| Compound | System | Functional | Remark | Result |
|---|---|---|---|---|
| gaseous InCl(OEt) | name: chloro(ethoxo)indium | binary-encounter-Bethe (BEB) theory on Hartree-Fock orbitals with an ωB97M-V threshold | not checked against measurements | maximum of the total ionization cross section σ_ion(E) for electron collisions 13.6 Å²; electron energy E_max at peak ionization cross section 78 eV |
| gaseous 1,3-C4F6 | name: hexafluoro-1,3-butadiene | binary-encounter-Bethe (BEB) theory on Hartree-Fock orbitals with an ωB97M-V threshold | its ionization threshold is unsure | maximum of the total ionization cross section σ_ion(E) for electron collisions 11.2 Å² |
| gaseous Ir(acac)(C4H6) | name: (acetylacetonato)(butadiene)iridium | binary-encounter-Bethe (BEB) theory on Hartree-Fock orbitals with an ωB97M-V threshold | not checked against measurements; Hartree-Fock's electronic state may differ from DFT's | maximum of the total ionization cross section σ_ion(E) for electron collisions 29.9 Å²; electron energy E_max at peak ionization cross section 78 eV |
| gaseous SnMe(CF3) | name: methyl(trifluoromethyl)tin | binary-encounter-Bethe (BEB) theory on Hartree-Fock orbitals with an ωB97M-V threshold | not checked against measurements | maximum of the total ionization cross section σ_ion(E) for electron collisions 10.7 Å²; electron energy E_max at peak ionization cross section 85 eV |
| gaseous AlH2(NH3) | name: amminedihydridoaluminium | binary-encounter-Bethe (BEB) theory on Hartree-Fock orbitals with an ωB97M-V threshold | not checked against measurements | maximum of the total ionization cross section σ_ion(E) for electron collisions 7.96 Å²; electron energy E_max at peak ionization cross section 54 eV |
| gaseous GaH2(NHMe) | name: dihydrido(methylamido)gallium | binary-encounter-Bethe (BEB) theory on Hartree-Fock orbitals with an ωB97M-V threshold | not checked against measurements | maximum of the total ionization cross section σ_ion(E) for electron collisions 9.00 Å²; electron energy E_max at peak ionization cross section 74 eV |
| gaseous CrO3 | name: chromium trioxide | binary-encounter-Bethe (BEB) theory on Hartree-Fock orbitals with an ωB97M-V threshold | not checked against measurements; its ionization threshold is unsure; Hartree-Fock's electronic state may differ from DFT's | maximum of the total ionization cross section σ_ion(E) for electron collisions 6.56 Å²; electron energy E_max at peak ionization cross section 106 eV |
| gaseous ZnCl(OMe) | name: chloro(methoxo)zinc | binary-encounter-Bethe (BEB) theory on Hartree-Fock orbitals with an ωB97M-V threshold | not checked against measurements | maximum of the total ionization cross section σ_ion(E) for electron collisions 9.99 Å²; electron energy E_max at peak ionization cross section 83 eV |
| gaseous GaMe2(NEt2) | name: (diethylamido)dimethylgallium | binary-encounter-Bethe (BEB) theory on Hartree-Fock orbitals with an ωB97M-V threshold | not checked against measurements | maximum of the total ionization cross section σ_ion(E) for electron collisions 22.0 Å²; electron energy E_max at peak ionization cross section 75 eV |
| gaseous Si(nBu)F2 | name: butyldifluorosilicon | binary-encounter-Bethe (BEB) theory on Hartree-Fock orbitals with an ωB97M-V threshold | not checked against measurements | maximum of the total ionization cross section σ_ion(E) for electron collisions 14.4 Å²; electron energy E_max at peak ionization cross section 84 eV |
| gaseous WOBr3 | name: tribromooxotungsten | binary-encounter-Bethe (BEB) theory on Hartree-Fock orbitals with an ωB97M-V threshold | not checked against measurements; Hartree-Fock's electronic state may differ from DFT's | maximum of the total ionization cross section σ_ion(E) for electron collisions 16.0 Å²; electron energy E_max at peak ionization cross section 70 eV |
| gaseous c-C4H3F5 | name: 1,1,2,2,3-pentafluorocyclobutane | binary-encounter-Bethe (BEB) theory on Hartree-Fock orbitals with an ωB97M-V threshold | - | maximum of the total ionization cross section σ_ion(E) for electron collisions 11.2 Å² |